Computed values

SrTe2 (No. 15) was studied in r²SCAN, where its mean distance from the Te site to its first shell of neighbours equals 2.834 Å.